Simulation summary

rhombohedral AsP (space group R-3m) | r2SCAN+rVV10 | small-sphere absorption in water over the 400–700 nm range: 7.4 μm²/μm³ | small-sphere absorption in water over the 700–1350 nm range: 3.0 μm²/μm³
cubic ordered Hf0.5Zr0.5Nb2 (space group F-43m) | r²SCAN | small-sphere absorption in water over the 400–700 nm range: 9.0 μm²/μm³ | small-sphere absorption in water over the 700–1350 nm range: 4.5 μm²/μm³
orthorhombic BaIr4Ge6 (space group Fmm2) | r²SCAN | small-sphere absorption in water over the 400–700 nm range: 7.9 μm²/μm³ | small-sphere absorption in water over the 700–1350 nm range: 2.8 μm²/μm³
tetragonal Y2PSe (space group I41/amd) | r²SCAN | small-sphere absorption in water over the 400–700 nm range: 8.7 μm²/μm³ | small-sphere absorption in water over the 700–1350 nm range: 28 μm²/μm³
tetragonal CaLa2Si2 (space group P4/mbm) | r²SCAN | small-sphere absorption in water over the 400–700 nm range: 16 μm²/μm³ | small-sphere absorption in water over the 700–1350 nm range: 3.5 μm²/μm³
tetragonal LaCo2BP (space group I4mm) | r²SCAN | small-sphere absorption in water over the 400–700 nm range: 17 μm²/μm³ | small-sphere absorption in water over the 700–1350 nm range: 5.2 μm²/μm³
tetragonal Y2Pt4CuAs3 (space group P-4m2) | r²SCAN | small-sphere absorption in water over the 400–700 nm range: 16 μm²/μm³ | small-sphere absorption in water over the 700–1350 nm range: 7.5 μm²/μm³
tetragonal Pd9Ga2Sn (space group P4/mmm) | r²SCAN | small-sphere absorption in water over the 400–700 nm range: 13 μm²/μm³ | small-sphere absorption in water over the 700–1350 nm range: 3.4 μm²/μm³
tetragonal La2MgAu3Sn4 (space group P-4m2) | r²SCAN | small-sphere absorption in water over the 400–700 nm range: 14 μm²/μm³ | small-sphere absorption in water over the 700–1350 nm range: 5.5 μm²/μm³
orthorhombic FeAl (space group Imma) | r²SCAN | small-sphere absorption in water over the 400–700 nm range: 14 μm²/μm³ | small-sphere absorption in water over the 700–1350 nm range: 5.2 μm²/μm³
orthorhombic Y2Pt3P (space group Fmmm) | r²SCAN | small-sphere absorption in water over the 400–700 nm range: 18 μm²/μm³ | small-sphere absorption in water over the 700–1350 nm range: 4.3 μm²/μm³
rhombohedral Ca2LaZn9 (space group R-3m) | r²SCAN | small-sphere absorption in water over the 400–700 nm range: 21 μm²/μm³ | small-sphere absorption in water over the 700–1350 nm range: 3.4 μm²/μm³